Computed values

Compound	Symmetry	System	Theory	Remark	Result
coherently strained Fe on Cu(100)	-	-	r2SCAN+rVV10	this method missed its lab check on wetting	energy cost per film atom of growing monolayer 1 from strain-free bulk metal (negative when wetting is favoured) 0.52 eV; ΔEf (ML 2) per atom vs. unstrained bulk metal -0.04 eV; ΔEf (ML 3) per atom vs. unstrained bulk metal 0.12 eV; surface energy change Δγ at 1 ML, with the film metal referenced to its bulk 1.32 J m-2; cohesive energy per atom of the first monolayer on the substrate, including film–substrate bonding, vs. free atoms (positive = bound) 4.36 eV; burial energy per atom of the first monolayer, below the substrate's top layer -0.20 eV
zinc-blende GaP	F-43m, cubic	substitutional boron impurity at the phosphorus site (B_P), charge -2, no free-carrier scattering, 1e20 defects/cm³	HSE06 (partly with r2SCAN force constants) + T-matrix and Boltzmann transport	the same calculation in r2SCAN missed its lab check on dopants that give free carriers; the defect's scattering is probably a little low	relative reduction in κph (300 K) 22 %; additional thermal resistivity at room temperature 2.5 m K/kW